First-principles data

Al1 Mo1 Rh2 (P4/mmm) was studied in DFT (PBEsol) (remark: without LO-TO splitting), where its highest phonon wavenumber at q = 0 (without LO–TO splitting) equals 347 cm^-1. Within DFT (r2SCAN), Ge2 Mg1 Sr1 Zn2 (P-3m1) (-0.8% (0001) biaxial strain) (remark: without LO-TO splitting) is found to have a highest phonon wavenumber at q = 0 (without LO–TO splitting) of 235 cm^-1.